Computed values

Within PBEsol+DMFT at 600 K, LiMnRuBr6 (lithium manganese ruthenium bromide) in R3 is found to have a proportion of states on the magnetic ions at that gap's poorer edge of 78 %.
BaBi2O6 (barium bismuth oxide) in P-31m was studied in rev-vdW-DF2, where its heat of formation equals -1.47 eV/atom.